Simulation summary

Re migration along the fcc Ir Σ11 (113)[1-10] symmetric tilt GB by r2SCAN (remark: this method missed its lab check; not relaxed in its magnetic state) -> change in diffusion activation energy from bulk to boundary (direction of lowest activation energy) -1.91 eV, lowest grain-boundary diffusion activation energy relative to bulk, including the segregation energy -1.96 eV
Cl diffusion along the Σ5 (001) twist grain boundary in fcc Cu by RPBE (remark: the same calculation in r2SCAN missed its lab check; may depend on the cell's width) -> change in diffusion activation energy from bulk to boundary (direction of lowest activation energy) -0.44 eV, lowest grain-boundary diffusion activation energy relative to bulk, including the segregation energy -1.26 eV